MACE-MPA-0 (machine-learned potential) gives LaCoC2 in Cc a volume of 13.6 Å³/atom.